First-principles data

Compound & Symmetry & Theory & Result & measured \\
\hline
CsRbTe & Pnma & HSE06 & calculated E$_{g}$^dir 2.45 eV & - \\
AgYTe2 & R-3m & HSE06 & calculated E$_{g}$^dir 2.54 eV; mass density 6.41 g/cm3; signed distance to the hull of all other phases (positive above) 66 meV atom⁻¹ & AgYTe2 (trigonal, CuScS2 type, P3m1): density = 6.6 g/cm³ (X-ray) \\